Pd7Al (Fm-3m), neutral Pd vacancy (next to 12 Pd), 32-atom cell by mBEEF -> near-Fermi-level density of states (DOS, window half-width ≈ 0.4 eV) 1.060 states/eV per atom
β-MoGe2 (I4/mmm), Ag substituting for Ge, 1 in 18 by OFR2 -> near-Fermi-level density of states (DOS, window half-width ≈ 0.4 eV) 0.378 states/eV per atom
tetragonal Au4Ag intermetallic (I4/mmm, no. 139), neutral missing Au atom (V_Au) (next to 12 Au), supercell of 25 atoms by LDA -> near-Fermi-level density of states (DOS, window half-width ≈ 0.4 eV) 0.264 states/eV per atom
α-CrO4Sr2 (I4/mmm, no. 139) by LDA -> near-Fermi-level density of states (DOS, window half-width ≈ 0.4 eV) 0.353 states/eV per atom, spin polarization near the Fermi level 85.00 %, largest on-site spin moment 1.649 μB
TiMoTe4 (P-3m1), Se substituting for Te (site 1 of 4), 1 in 24 by vdW-DF2 -> near-Fermi-level density of states (DOS, window half-width ≈ 0.4 eV) 0.378 states/eV per atom
Ti4VAl2C3 (R3m), Si substituting for C (site 2 of 3), 1 in 12 by r²SCAN+D3(BJ) -> near-Fermi-level density of states (DOS, window half-width ≈ 0.4 eV) 0.414 states/eV per atom
tetragonal MgPd14In intermetallic (P4/mmm, no. 123) by LDA (VWN) -> near-Fermi-level density of states (DOS, window half-width ≈ 0.4 eV) 1.218 states/eV per atom
tetragonal Co8Pt intermetallic (I4/mmm, no. 139), neutral interstitial H atom (H_i), supercell of 27 atoms by HSE06 (remark: doubtful: the cells may be in different spin or electronic states, so their differences needn't come from the stated change) -> near-Fermi-level density of states (DOS, window half-width ≈ 0.4 eV) 0.280 states/eV per atom, spin polarization near the Fermi level -43.30 %, net μ_spin per cell 47.38 μB, largest on-site spin moment 2.137 μB
rhombohedral B6C (R-3m, no. 166), Ga incorporated on the C sublattice (Ga_C), 12.5% Ga-doped by r²SCAN+SOC -> near-Fermi-level density of states (DOS, window half-width ≈ 0.4 eV) 0.068 states/eV per atom
monoclinic Mo2NbSSe5 (Cm, no. 8) by GFN1-xTB (tight binding) -> near-Fermi-level density of states (DOS, window half-width ≈ 0.4 eV) 0.617 states/eV per atom
monoclinic C5SiTa4Zr2 (Pm, no. 6) by rVV10 -> near-Fermi-level density of states (DOS, window half-width ≈ 0.4 eV) 0.313 states/eV per atom
B2 ruthenium aluminide (Pm-3m, no. 221), Sn incorporated on the Ru sublattice (Sn_Ru), 1/16 substitution by optB88-vdW -> near-Fermi-level density of states (DOS, window half-width ≈ 0.4 eV) 0.622 states/eV per atom
YTaCo4B4 (P4/mmm) by r²SCAN+rVV10 -> near-Fermi-level density of states (DOS, window half-width ≈ 0.4 eV) 0.474 states/eV per atom
cubic Ti3Ga intermetallic (Pm-3n, no. 223) by r²SCAN+SOC -> near-Fermi-level density of states (DOS, window half-width ≈ 0.4 eV) 1.252 states/eV per atom
trigonal Ca2LaGa6 intermetallic (P-31m, no. 162), neutral missing Ga atom (V_Ga), supercell of 54 atoms by PBEsol -> near-Fermi-level density of states (DOS, window half-width ≈ 0.4 eV) 0.539 states/eV per atom
tetragonal manganese nickel nitride MnNiN2 (I-42d, no. 122), Pt incorporated on the Ni sublattice (Pt_Ni), 1/8 substitution by r²SCAN -> near-Fermi-level density of states (DOS, window half-width ≈ 0.4 eV) 0.674 states/eV per atom
triclinic Sr3Zn3Al intermetallic (P-1, no. 2) by rev-vdW-DF2 -> near-Fermi-level density of states (DOS, window half-width ≈ 0.4 eV) 0.718 states/eV per atom
Ni3Ge (P63/mmc) by TM -> near-Fermi-level density of states (DOS, window half-width ≈ 0.4 eV) 0.873 states/eV per atom
monoclinic LaY2Ir7Cu2 intermetallic (C2/m, no. 12), Ca incorporated on the Y sublattice (Ca_Y), 1/6 substitution by PBEsol -> near-Fermi-level density of states (DOS, window half-width ≈ 0.4 eV) 0.730 states/eV per atom
Y3Pt2Au3 (P31m), neutral Au interstitial, 24-atom cell by OFR2 -> near-Fermi-level density of states (DOS, window half-width ≈ 0.4 eV) 0.527 states/eV per atom
monoclinic Ga6S2Se3 (C2/m, no. 12) by r²SCAN -> near-Fermi-level density of states (DOS, window half-width ≈ 0.4 eV) 0.309 states/eV per atom
Cr12Pd3Rh (Fm-3) by PBEsol -> near-Fermi-level density of states (DOS, window half-width ≈ 0.4 eV) 1.376 states/eV per atom, enthalpy of mixing ΔH_mix from the Pm-3n end members Cr3Rh and Cr3Pd 1.300 meV/atom
monoclinic Mn2CoPtNi8 intermetallic (P2/m, no. 10), Al incorporated on the Ni sublattice (Al_Ni) (site 2 of 5), 6.25% Al-doped by PBEsol -> near-Fermi-level density of states (DOS, window half-width ≈ 0.4 eV) 1.318 states/eV per atom, spin polarization near the Fermi level -6.39 %, net μ_spin per cell 21.63 μB, largest on-site spin moment 2.981 μB
trigonal AuInBi intermetallic (P3m1, no. 156) by LDA -> near-Fermi-level density of states (DOS, window half-width ≈ 0.4 eV) 0.405 states/eV per atom
monoclinic Al2In2N3Sb (Pm, no. 6) by LDA -> near-Fermi-level density of states (DOS, window half-width ≈ 0.4 eV) 0.156 states/eV per atom
Ta4AlC3 (P63/mmc), O substituting for C (site 2 of 2), 16.7% O by r²SCAN+D3(BJ) (remark: doubtful: the cells may differ in a second way, such as a distortion that only some of them made, so their differences needn't come from the stated change) -> near-Fermi-level density of states (DOS, window half-width ≈ 0.4 eV) 0.341 states/eV per atom
rhombohedral Ta7Cr6 intermetallic (R-3m, no. 166) by r²SCAN -> near-Fermi-level density of states (DOS, window half-width ≈ 0.4 eV) 0.757 states/eV per atom
tetragonal calcium rhodium palladium germanide Ca2RhPd3Ge4 (P-4m2, no. 115), Li incorporated on the Pd sublattice (Li_Pd) (5-fold site), 16.7% Li-doped by vdW-DF3-opt1 -> near-Fermi-level density of states (DOS, window half-width ≈ 0.4 eV) 0.444 states/eV per atom
Sc3TaPt12 (P4/mmm), neutral O interstitial, 32-atom cell by r²SCAN+D3(BJ) -> near-Fermi-level density of states (DOS, window half-width ≈ 0.4 eV) 0.464 states/eV per atom
orthorhombic CO2Ti6 (Pnnm, no. 58) by r²SCAN+D3(BJ)-ATM -> near-Fermi-level density of states (DOS, window half-width ≈ 0.4 eV) 0.681 states/eV per atom
tetragonal vanadium tungsten silicide V2WSi2 (P4/mbm, no. 127) by rMS-RPBEl -> near-Fermi-level density of states (DOS, window half-width ≈ 0.4 eV) 0.729 states/eV per atom
Ta3V2C5 (R-3m), neutral Ta vacancy (site 1 of 2), 40-atom cell by r²SCAN -> near-Fermi-level density of states (DOS, window half-width ≈ 0.4 eV) 0.339 states/eV per atom